4H-silicon carbide, Vac_Si–N_C pair, 4H polytype, charge -1, spin 1, on the hexagonal site of C and the quasi-cubic site of Si, about Cs symmetry, nucleus: C with 4 Si at 1.87 to 1.90 Å, 2.95 Å from the atom with the most spin, mean of 2 alike by HSE -> isotropic ¹³C hyperfine coupling constant 6.25 MHz, dipolar part of the ¹³C hyperfine interaction, (A∥ − A_iso)/2 2.67 MHz, site spin magnetisation (Voronoi-cell integration) 0.044 electrons, spin-up minus spin-down s occupation in the atom's PAW sphere 0.003 electrons, integrated p spin density inside the atomic PAW sphere 0.027 electrons